First-principles data

Calculations on aqueous-phase [Rh(C₂H₃O₂)(H₂O)₅]2+ (octahedral, singlet, ligand bound by 1 carboxyl O; ligand, in any protonation state: acetate) with B3LYP-D4/C-PCM with 12 explicit outer waters yield an average Rh–O bond distance for coordinated carboxy groups of 2.013 Å, a mean Rh–O(aqua) distance of 2.056 Å, a number of solute–H···OH₂ hydrogen bonds to the outer waters of 9 and a number of H-bonds accepted from outer-shell waters of 3. With HSE, we obtain for the Mg–S complex (Mg_Si–S_O) in quartz (silicon dioxide) (P3₂21) (charge -1, spin 1/2, about C1 symmetry, nucleus: O with 2 Si at 1.61 Å, 3.45 Å from the atom with the most spin) a ¹⁷O isotropic hyperfine coupling constant of -2.26 MHz, a ¹⁷O dipolar hyperfine coupling T (A∥ = a_iso + 2T) of -0.74 MHz, a ¹⁷O quadrupole coupling constant of -5.45 MHz, a ηQ of 0.24, an integrated spin magnetization in the atom's Voronoi volume of 0.006 electrons and a p contribution to the site's PAW-sphere spin magnetisation of 0.002 electrons. Calculations on Si3N4 (P31c) (α-Si3N4-type structure, in shear on (0001) along [11-20], other stresses relaxed) with r²SCAN (remark: the indices depend on the axes' setting, which may be turned 180° about c from the usual one) yield a Cauchy shear stress at 38.5% shear strain of 42.9 GPa. Calculations on a free-standing 0.94 nm diameter [111] nanowire of OsSi (Pm-3m) (28 atoms per repeat, as Os14Si14) with RPBE on rescaled r2SCAN geometries (remark: this method missed its lab check on elements' work functions) yield a work function Φ of 4.78 eV. Calculations on the reactant complex of the gas-phase protolysis Hf(N(CH3)2)4 + (CH3)2NNH2 → Hf(CH3N(CH3)NH)(N(CH3)2)3 + HN(CH3)2 (singlet spin state) with r2SCAN-D4//ωB97X-D3(BJ) (remark: not checked against measurements) yield an enthalpy at 298 K with respect to the infinitely separated reactants of -51.7 kJ mol⁻¹. With RPBE on r2SCAN geometries, we obtain for Zr at an Ta site in a-Ta₃₉Al₁₄N₄₇ (averaged over sites) (remark: not checked against measurements; a learned potential made the glass) an E_sub (vs. bulk Zr and bulk Ta) of -0.95 eV. With GGA-PBEsol, we obtain for antipolar o-Hf₀.₅Zr₀.₅O₂ (Pbca) with 3.12% anion-site N doping compensated by V_O on 1.56% of O sites (-2% biaxial strain relative to the polar phase's (001) plane, lowest-energy orientation for this phase, one Hf₁₆Zr₁₆O₆₁N₂ SQS cell) (remark: not checked against measurements) a smallest of the three pseudocubic lattice parameters of 4.935 Å, an intermediate pseudocubic lattice constant of 5.134 Å and a largest of the three pseudocubic cell lengths of 5.244 Å. With r2SCAN+rVV10 with HSE06 band edges, we obtain for C on Sb's site in stibnite Sb2S3 (Pnma) (on the 4c site with 5 S neighbours at a mean 2.70 Å) (remark: this method missed its lab check on levels) a ZPL for capture of a valence-band hole (initial charge state -1) of 1.56 eV, a structural relaxation energy after a defect of charge -1 captures a hole of 0.29 eV, an average phonon energy ⟨ħω⟩ for hole trapping at a defect of charge -1 of 40 meV, a lower-bound estimate of the Huang–Rhys parameter S for hole trapping in charge state -1 of 7.2, a classical activation energy for non-radiative capture of a hole by the defect with charge -1 of 1.41 eV and an emission FWHM at 300 K for hole capture in charge state -1 of 0.31 eV. With ωB97M-V//ωB97X-D3(BJ), we obtain for the gas-phase dissociative electron attachment e⁻ + Ru(vtms)(CO)4 → Ru(CO)4⁻ + SiMe3(vinyl) (vtms: vinyltrimethylsilane) (remark: not checked against measurements) a thermodynamic threshold (T = 0 K) of -0.39 eV. Calculations on Mg migration by the interstitial mechanism in TiB2 (P6/mmm) with PBEsol on r2SCAN geometries (remark: not checked against measurements) yield a migration energy in the (001) plane of 0.62 eV, a 3D migration barrier of 1.36 eV, an energy of the true interstitial relative to the lowest-energy configuration, in which it occupies a host site of 0.12 eV and an activation energy for migration as a true interstitial, with no stop on a host atom's site of 0.51 eV. Calculations on CHC* dissociation to C2* and H* on the Al/Rh-terminated RhAl(110) surface at a preadsorbed Al coverage of 15.8 nm⁻² (1.01 nm² of surface per periodic cell) with harmonic transition-state theory on rev-vdW-DF2 (remark: this method missed its lab check on clean surfaces' barriers; the surface itself rearranges) yield a log10 of the reverse rate constant in s⁻¹ at 300 °C, per site at unit coverages of 5.2. Calculations on a surface W atom (bonded to H and 10 W, and to C and Al of the adsorbate; 0.1 Å above the adsorbate-free surface's top heavy atom) beside intact adsorbed AlMe3 on bare W(110) (coverage 0.88 per nm²) with r2SCAN+rVV10 (remark: at best metastable, as a reacted form is lower) yield a W-H bond distance of 2.18 Å, a minimum bond distance r_min(W–W) of 2.73 Å, a largest bonded W–W distance of 3.19 Å, an interatomic distance of the W-C bond (substrate to adsorbate) of 2.56 Å and an interatomic distance of the W-Al bond (substrate to adsorbate) of 2.69 Å.